Simulation summary

AlNb$_{3}$C$_{2}$ (P6$_{3}$/mmc, no. 194)
functional: GGA-PBE
volume: 13.5 Å^3/atom

WV$_{3}$O$_{8}$ (Cmmm, no. 65)
functional: GGA-PBEsol
formation enthalpy: -2.37 eV per atom

ZrHfCSe (R3m, no. 160)
functional: SevenNet-0 (machine-learned potential)
polycrystalline shear modulus in the Voigt-Reuss-Hill approximation: 71.90 GPa
Young's modulus E in the Hill approximation: 185.0 GPa
stiffness matrix element C11: 235.5 GPa
stiffness matrix element C12: 72.29 GPa
stiffness matrix element C13: 100.5 GPa
stiffness matrix element C33: 300.5 GPa

SiSSe (P3m1, no. 156)
functional: PET-MAD-S 1.6+D3(BJ) (machine-learned potential)
volume: 19.6 Å^3/atom